DFT results

Q: What does r2SCAN-D4//ωB97X-D3(BJ) give for the polar dissociation of an isolated TaF(NH2) molecule to Ta(NH2)⁺ and F⁻ by electron impact (remark: not checked against measurements; a ground state's spin is unsure)?
A: The minimum energy thermochemically required for the reaction at 0 K is 10.14 eV.

Task: estimate the B2GP-PLYP-D3(BJ)//ωB97X-D3(BJ) result for the gas-phase ion-pair formation e⁻ + SeEtF → SeF⁻ + C2H5⁺ + e⁻ (remark: not checked against measurements).
Answer: minimum energy thermochemically required for the reaction at 0 K 8.53 eV